Calculated properties

HfTeO5 in C2/c, (001) face, terminated by half a plane of Te over O, from the bulk band edges by hybrid DFT (HSE06) -> VBM depth below vacuum 7.9 eV
ordered Cd0.875Zn0.125Te in F-43m, (100) face, terminated by half a plane of Cd over 4 Te, from the bulk band edges by r2SCAN+rVV10 -> VBM depth below vacuum 5.3 eV
C10H9AgF3N3O3S in P-1, (1-12) face, terminated by 2 F over H (out of 4 H), H, C (out of CONH), C (out of C4ON), CF, ON (out of CONS), half a plane of C4H6, CS (out of CONS), C, C3ON (out of C4ON), ONH (out of CONH), Ag, 3 H (out of 4 H) and 2 F, from the bulk band edges by hybrid DFT (HSE06) -> VBM depth below vacuum 7.2 eV
BaYCuS3 in Cmcm, (130) face, terminated by Cu over Ba, from the bulk band edges by DFT (r2SCAN) -> VBM depth below vacuum 4.0 eV
Ba2Pd(PO4)2 in C2/m, (001) surface, ending in O over O and Ba, from the bulk band edges by hybrid DFT (HSE06) -> VBM depth below vacuum 6.4 eV
Cs2CrO4 in Pnma, (100) face, terminated by Cs over 2 O, O, Cr and O, from the bulk band edges by DFT (r2SCAN) -> VBM depth below vacuum 6.2 eV
Sr3InP3 in Pnma, (101) face, terminated by Sr (out of SrP) over P (out of SrP) and Sr, from the bulk band edges by r2SCAN+rVV10 -> VBM depth below vacuum 2.8 eV
SnGeTe2 in Pm, (010) surface, ending in half a plane of GeTe over SnTe, from the bulk band edges by r2SCAN+rVV10 -> VBM depth below vacuum 4.3 eV
ordered GeTe0.8Se0.2 in C2/m, (31-2) face, terminated by Ge5Te4Se over Ge5Te4Se, from the bulk band edges by hybrid DFT (HSE06) -> VBM depth below vacuum 4.2 eV
K4Ru(NO2)6 in R-3, (10-14) face, terminated by O over O, K (out of KN), N (out of KN), O and K, from the bulk band edges by DFT (r2SCAN) -> VBM depth below vacuum 5.8 eV
La4CuO7 in C2/m, (20-1) face, terminated by O over La, from the bulk band edges by hybrid DFT (HSE06) -> VBM depth below vacuum 5.2 eV
AgAlTe2 in I-42d, (101) face, terminated by Ag over Te, from the bulk band edges by hybrid DFT (HSE06) -> VBM depth below vacuum 5.5 eV
AgAlTeSe in Cc, (11-1) face, terminated by Te over Al, from the bulk band edges by hybrid DFT (HSE06) -> VBM depth below vacuum 6.0 eV
ordered Mg0.2Hg0.4Cd0.4Se in I-4m2, (001) face, terminated by half a plane of Hg over Se and Hg, from the bulk band edges by hybrid DFT (HSE06) -> VBM depth below vacuum 5.8 eV
ordered InAs0.25P0.75 in Amm2, (010) face, terminated by In2AsP over In2P2, from the bulk band edges by r2SCAN+rVV10 -> VBM depth below vacuum 5.3 eV
Cu2MgSnTe4 in I-42m, (110) face, terminated by Cu2Te2 over MgSnTe2, from the bulk band edges by hybrid DFT (HSE06) -> VBM depth below vacuum 5.8 eV
Np(P2S6)2 in I41/a, (100) face, terminated by PS over S, from the bulk band edges by hybrid DFT (HSE06) -> VBM depth below vacuum 7.1 eV
Ba5SiO4Br6 in C2/c, (110) face, terminated by half a plane of Br over Br and Ba, from the bulk band edges by hybrid DFT (HSE06) -> VBM depth below vacuum 6.7 eV
Zn2BeO3 in Imm2, (110) face, terminated by half a plane of O over Zn, from the bulk band edges by DFT (r2SCAN) -> VBM depth below vacuum 5.8 eV
ZnAl2Se4 in Fd-3m, (111) face, terminated by half a plane of Al over Se, from the bulk band edges by hybrid DFT (HSE06) -> VBM depth below vacuum 7.1 eV
double perovskite Ca2ScSbO6, (010) face, terminated by 2 O over Ca, from the bulk band edges by hybrid DFT (HSE06) -> VBM depth below vacuum 7.9 eV
clinopyroxene ZnSiO3 in C2/c, (110) surface, ending in O (out of SiO2) over SiO (out of SiO2) and O, from the bulk band edges by DFT (r2SCAN) -> VBM depth below vacuum 8.9 eV
AlZrSbO6 in P42nm, (111) face, terminated by AlO2 over O and Zr, from the bulk band edges by DFT (r2SCAN) -> VBM depth below vacuum 7.5 eV
brookite TiO2, (010) face, terminated by O over Ti, from the bulk band edges by DFT (r2SCAN) -> VBM depth below vacuum 8.0 eV; vs experiment: TiO2 (phase not stated): ionisation energy = 7.3 eV